monoclinic Ti5Sn2 intermetallic (C2/m)
functional: r2SCAN
average Bader charge of Ti: 0.59 e
average Bader charge of Sn: -1.47 e